Sc-Ag-Au compound Sc2AgAu (space group P4/mmm) / r2SCAN meta-GGA / principal component of the electric field gradient at the gold site -5.60 ×10²¹ V/m² / electric field gradient asymmetry η at the gold nucleus 0.00 / magnitude of the Au quadrupole coupling constant 74.0 MHz
SrSnO3(001) (Pnma) on a CdTe(110) (F-43m) substrate / r²SCAN+rVV10 / ideal work of separation (W_sep) 0.60 J/m2 / interface dipole potential -0.43 eV
yttrium platinum silicide (YPtSi2) (space group Immm) / r2SCAN meta-GGA / principal component of the electric field gradient at the platinum site -6.04 ×10²¹ V/m² / electric field gradient asymmetry η at the platinum nucleus 0.67
W2MoTe4Se2 (space group P3m1) / r²SCAN+rVV10 and r²SCAN / h⁺ polaron eff. mass 0.77 m₀
FeRhAu2 (space group P4mm) / r²SCAN with spin–orbit coupling / orbital moment per Fe atom (M ∥ c) 0.054 Bohr magnetons / orbital moment per Rh atom (M ∥ c) 0.053 Bohr magnetons / μ_orb of Fe (spins ∥ a) 0.050 Bohr magnetons / μ_orb of Rh (spins ∥ a) 0.046 Bohr magnetons
BaGaWO5 (space group C2/c) / r²SCAN+U shifted to the HSE06 gap / direct optical absorption coefficient α at λ = 589 nm 6.4 per μm
La-Ni-Pt compound LaNi2Pt3 (space group P6/mmm) / r²SCAN with spin–orbit coupling / orbital moment per Ni atom (M ∥ c) 0.017 Bohr magnetons / μ_orb of Ni (spins ∥ a) 0.008 Bohr magnetons
La-Ir-Zn compound LaIr2Zn4 (space group P42/mnm) / r2SCAN meta-GGA / principal component of the electric field gradient at the iridium site -27.0 ×10²¹ V/m² / electric field gradient asymmetry η at the iridium nucleus 0.86
Cr-Mn compound Cr3Mn (space group P4/mmm) / r²SCAN with spin–orbit coupling / orbital moment per Mn atom (M ∥ c) 0.006 Bohr magnetons / μ_orb of Mn (spins ∥ a) 0.006 Bohr magnetons
Ba-Mg-Sn compound BaMg2Sn2 (space group P4/nmm), mobile holes (h⁺) / HSE06 with spin–orbit coupling / Seebeck coefficient α for a doping density of 1e+18/cm³ at 900 K -2 μV/K / Seebeck coefficient α for a doping density of 1e+19/cm³ at 900 K -2 μV/K / Seebeck coefficient α for a doping density of 1e+20/cm³ at 900 K -3 μV/K / Seebeck coefficient α for a doping density of 1e+21/cm³ at 900 K -21 μV/K
InxGa1−xSb (x = 0.0625)/InAs1−xSbx (x = 0.3125) heterojunction, (001) orientation, at the in-plane lattice constant of InAs0.6875Sb0.3125 / HSE06 with spin–orbit coupling / theoretical band gap Eg of InAs0.6875Sb0.3125 0.073 eV
La-Rh-Ir-Ga compound La2RhIrGa4 (space group Amm2), 193Ir Mössbauer spectrum / r2SCAN meta-GGA / Mössbauer quadrupole splitting of iridium 4.08 mm/s / principal component of the electric field gradient at the iridium site 25.6 ×10²¹ V/m² / electric field gradient asymmetry η at the iridium nucleus 0.44
In-Sn compound In4Sn3 (space group P21/m) / r2SCAN meta-GGA / ΔE_hull 68 meV per atom
CsNbB2O6 (space group Pmn21), W on Nb's site / r²SCAN with HSE06 band edges / zero-phonon transition energy for hole capture by the q = 0 defect 4.11 eV
Sc6AtO12 (space group R-3) / r2SCAN meta-GGA / average electron effective mass 43.00 m₀
nickel cobalt chromium sulfide (NiCo3Cr8S16) (space group R3m) / r2SCAN meta-GGA / mean local plus induced spin moment per Ni atom 1.72 Bohr magnetons
SrAsO3 (space group P1) / r2SCAN meta-GGA / rms displacement of O along the a axis at 298 K 0.148 angstrom / square root of the b-axis mean-square displacement of O at 298 K 0.140 angstrom / square root of the c-axis mean-square displacement (MSD) of O at 298 K 0.117 angstrom
Hf-Ir-Pt compound HfIrPt (space group Cmcm) / r2SCAN meta-GGA / magnitude of the Ir quadrupole coupling constant 271 MHz / maximum iridium nuclear quadrupole resonance (NQR) frequency 137 MHz / principal component of the electric field gradient at the platinum site 1.45 ×10²¹ V/m² / electric field gradient asymmetry η at the platinum nucleus 0.19
Tl2NiI2Cl2 (space group Fmmm) / r²SCAN+U+rVV10 / valence-band separation Ev1 − Ev2 within the VBM spin channel 0.00 eV
La2(CN2)NCl (space group Cmmm), at 600 K / r2SCAN meta-GGA / intragrain lattice thermal conductivity along a for a grain size of 100 nm 1.3 W/mK / single-grain lattice thermal conductivity κl (b axis, 100 nm grain) 1.6 W/mK / intragrain lattice thermal conductivity along c for a grain size of 100 nm 3.0 W/mK
silver aluminum tin telluride (AgAlSnTe4) (space group I-4) / r²SCAN+rVV10 / √⟨u²⟩ per Cartesian component for Ag at 0 K 0.052 angstrom / √⟨u²⟩ per Cartesian component for Al at 0 K 0.057 angstrom / √⟨u²⟩ per Cartesian component for Sn at 0 K 0.041 angstrom / √⟨u²⟩ per Cartesian component for Te at 0 K 0.043 angstrom
Y2C(10-14) (R-3m)/ZnAs(100) (Pbca) stack / r²SCAN+rVV10 with HSE06 band edges (remark: this method failed a lab check: a barrier's change between two metals on one substrate) / n-type Schottky barrier height 0.55 eV / p-type Schottky barrier height 0.36 eV
PbTe(100) (Fm-3m)/GeO2(100) (P42/mnm) heterojunction / r²SCAN+rVV10 with HSE06 band edges (remark: this method missed its lab check) / conduction band offset Ec(PbTe) − Ec(GeO2) 0.55 eV
lanthanum yttrium sulfide (La3YS6) (space group R-3), mobile holes (h⁺) / r²SCAN with spin–orbit coupling / Seebeck coefficient α for a doping density of 1e+21/cm³ at room temperature 104 μV/K